Calculated properties

crystal & method & formation energy [eV per atom] \\
\hline
thallium indium disulfide-III & HSEsol & -0.62 \\